DFT (PBEsol) gives CoCd2 in Fddd, orthorhombic a density of states within about 0.4 eV of the Fermi level of 0.690 states/eV per atom, a spin polarisation near the Fermi level of -43.08 % and a largest spin moment on one atom of 1.173 μB. revTPSS predicts that VSi5C6 in P-4m2, tetragonal (at 7.5 GPa) has a density of states within about 0.4 eV of the Fermi level of 0.168 states/eV per atom.